2×1-reconstructed Si(100) slab with both atoms of every dimer singly F-terminated, surface F atom (bonded to Si of the adsorbate; 0.2 Å below the adsorbate-free surface's top heavy atom) beside reacted SiH3(NMe2) (split into C2H8FNSi (with F from the slab, with no bond to the surface) and H (on Si)), adsorbate coverage of 0.85 per nm²
functional: r²SCAN+rVV10
remark: other products may be lower
surface–adsorbate F–Si bond length: 1.63 Å

clean (0001) surface of β-Si₃N₄, F atom (bonded to Si of the surface; one of 3 alike) of reacted NF3 (split into N (on N) and 3 × F (on Si)), adsorbate coverage of 0.67 per nm²
functional: r²SCAN+rVV10
remark: the surface is metastable, as it has a lower form; other products may be lower
F–Si bond length to the surface: 1.57 Å
z coordinate relative to the highest non-hydrogen atom of the slab without adsorbate: 1.1 Å

bare C54-TiSi2(001), F atom (bonded to Si and Ti of the surface) of reacted SF4 (split into S (on Si and Ti), 3 × F (on Ti) and F (on Si and Ti)), coverage 0.64 per nm²
functional: r²SCAN+rVV10
remark: the thin slab distorts; the surface is metastable, as it has a lower form; other products may be lower
F–Si bond length to the surface: 1.75 Å
F–Ti bond length to the surface: 2.29 Å
z coordinate relative to the highest non-hydrogen atom of the slab without adsorbate: 1.4 Å